4Ha-NbSe2, silicon-on-selenium substitution (Si_Se) (site 4 of 4), 12.5% Si-doped | DFT (r2SCAN) | electronic density of states near the Fermi level (within about 0.4 eV): 0.607 states/eV per atom
Hf2Zr5NbN8 (P2/m) | BEEF-vdW | electronic density of states near the Fermi level (within about 0.4 eV): 0.328 states/eV per atom
NiSi (Pmmn), Zn substituting for Si, 1 in 16 | r2SCAN+SOC | electronic density of states near the Fermi level (within about 0.4 eV): 0.216 states/eV per atom
La4SbAs2Te (P2/m), neutral missing antimony atom (V_Sb), supercell of 32 atoms | MVS | electronic density of states near the Fermi level (within about 0.4 eV): 0.412 states/eV per atom
Ca2Mg5As3N2 (I4/mmm) | DFT-PBEsol | electronic density of states near the Fermi level (within about 0.4 eV): 0.468 states/eV per atom
LiZr3 (I4/mmm), neutral Li vacancy, 32-atom cell | DFT-PBEsol | electronic density of states near the Fermi level (within about 0.4 eV): 1.058 states/eV per atom
Ni2Al9 (P21/c), zinc-on-aluminum substitution (Zn_Al) (site 5 of 5), sublattice concentration 1/36 | DFT (LDA) | electronic density of states near the Fermi level (within about 0.4 eV): 0.322 states/eV per atom
AlSnS2 (R-3m), neutral sulfur-on-aluminum antisite (S_Al), supercell of 28 atoms | HSE03 | electronic density of states near the Fermi level (within about 0.4 eV): 0.138 states/eV per atom
Sr2CaPd3Sb4 (P-4m2) | AM05 | electronic density of states near the Fermi level (within about 0.4 eV): 0.430 states/eV per atom
Ti3WSi8 (C222), neutral missing silicon atom (V_Si) (next to 5 Si, 4 Ti and 1 W), supercell of 24 atoms | GAM | electronic density of states near the Fermi level (within about 0.4 eV): 0.379 states/eV per atom
CdPd3O4 (Pm-3n), neutral Cd vacancy, 32-atom cell | DFT-PBEsol | electronic density of states near the Fermi level (within about 0.4 eV): 0.299 states/eV per atom
CdSn7O8 (P4mm) | optB88-vdW | electronic density of states near the Fermi level (within about 0.4 eV): 0.127 states/eV per atom
ScSnO2 (R-3m), neutral Sn interstitial, 28-atom cell | r2SCAN+SOC | electronic density of states near the Fermi level (within about 0.4 eV): 0.113 states/eV per atom
MgRh6SiAs3 (P-6m2), Cd substituting for Mg, 16.7% Cd | r2SCAN+SOC | electronic density of states near the Fermi level (within about 0.4 eV): 0.436 states/eV per atom
Ca2PdIn (P4/mmm), lead-on-indium substitution (Pb_In), sublattice concentration 1/8 | vdW-DF-cx | electronic density of states near the Fermi level (within about 0.4 eV): 0.519 states/eV per atom
HfGaS (P4/nmm), neutral S vacancy, 48-atom cell | DFT-PBEsol | electronic density of states near the Fermi level (within about 0.4 eV): 0.372 states/eV per atom
HfTa3Si2 (Fmm2), neutral missing hafnium atom (V_Hf), supercell of 36 atoms | r2SCAN+SOC | electronic density of states near the Fermi level (within about 0.4 eV): 0.516 states/eV per atom
YNb2Al4 (I4/mmm) | DFT (LDA) | electronic density of states near the Fermi level (within about 0.4 eV): 0.621 states/eV per atom
MoN (P3m1), indium-on-molybdenum substitution (In_Mo), sublattice concentration 1/18 | DFT-PBEsol | electronic density of states near the Fermi level (within about 0.4 eV): 0.535 states/eV per atom
T′-La2CuO4 (I4/mmm), lead-on-copper substitution (Pb_Cu), sublattice concentration 1/5 | vdW-DF3-opt2 | electronic density of states near the Fermi level (within about 0.4 eV): 0.108 states/eV per atom
Hf3Ag (Pm-3n) | r2SCAN+SOC | electronic density of states near the Fermi level (within about 0.4 eV): 1.006 states/eV per atom
WMoGe2Si2 (P4/mmm), neutral silicon-on-molybdenum antisite (Si_Mo), supercell of 24 atoms | DFT (LDA) | electronic density of states near the Fermi level (within about 0.4 eV): 0.318 states/eV per atom
tetragonal YSi2, rhodium-on-silicon substitution (Rh_Si), sublattice concentration 1/20 | SCAN+rVV10 | electronic density of states near the Fermi level (within about 0.4 eV): 0.393 states/eV per atom
Li8TaO6 (R-3), sulfur-on-oxygen substitution (S_O), 4.17% S-doped | hybrid DFT (HSE06) (remark: doubtful: the cell isn't fully relaxed) | electronic density of states near the Fermi level (within about 0.4 eV): 0.077 states/eV per atom
FeCo7Pd4 (P3m1), Zn substituting for Co (site 1 of 7), 3.57% Zn | DFT (LDA) | electronic density of states near the Fermi level (within about 0.4 eV): 1.247 states/eV per atom | spin polarization ratio near the Fermi energy: -41.64 % | net spin magnetization integrated over the cell: 58.9 μB | maximum local spin moment: 2.302 μB
Nb3Ru (P4/mmm), neutral missing ruthenium atom (V_Ru), supercell of 32 atoms | DFT-PBEsol | electronic density of states near the Fermi level (within about 0.4 eV): 0.711 states/eV per atom
NiCu5Al4 (P3m1), silicon-on-aluminum substitution (Si_Al) (site 1 of 4), 25% Si-doped | hybrid DFT (HSE06) | electronic density of states near the Fermi level (within about 0.4 eV): 0.248 states/eV per atom | spin polarization ratio near the Fermi energy: -6.42 %
BaZn3Ga4 (P4/mmm), neutral missing barium atom (V_Ba), supercell of 32 atoms | HISS | electronic density of states near the Fermi level (within about 0.4 eV): 0.335 states/eV per atom
Ca2TiRh4As3 (P-4m2), phosphorus-on-arsenic substitution (P_As) (4-fold site), sublattice concentration 1/9 | DFT (r2SCAN) | electronic density of states near the Fermi level (within about 0.4 eV): 0.571 states/eV per atom
YMnCrSi2 (I-4m2), copper-on-manganese substitution (Cu_Mn), sublattice concentration 1/5 | optB88-vdW | electronic density of states near the Fermi level (within about 0.4 eV): 0.699 states/eV per atom | spin polarization ratio near the Fermi energy: 0.27 % | net spin magnetization integrated over the cell: 1.749 μB | maximum local spin moment: 2.614 μB
Zr2Pd4ZnAl (P-3m1), iron-on-palladium substitution (Fe_Pd) (next to 4 Pd, 3 Zn and 4 Zr), sublattice concentration 1/16 | DFT-PBEsol | electronic density of states near the Fermi level (within about 0.4 eV): 0.589 states/eV per atom
CaAuAl4Ge2 (R-3m) | r2SCAN+SOC | electronic density of states near the Fermi level (within about 0.4 eV): 0.190 states/eV per atom